Crystal  Space group  Case  Method  Height above the unrelaxed terrace [Å]  Shortest P-Cu distance [Å]
Cu  Fm-3m  adsorbed atomic P on the (111) surface, unreconstructed, with the B step (close-packed, with a triangular microfacet), on the vicinal (332) surface with terraces 11.7 Å wide, one P per 7.6 Å of step, with P in the terrace's middle, bonded to 4 Cu of the terrace  PBEsol  1.53  2.16